Computed values

At the r²SCAN+rVV10 level, TmAgS2 in Pmc2_1 shows a density of 5.58 g/cm3.